Computed values

According to r2SCAN+rVV10, wurtzite AlP has a modulus of rigidity (G) of 50 GPa and a modulus of elasticity of 126 GPa.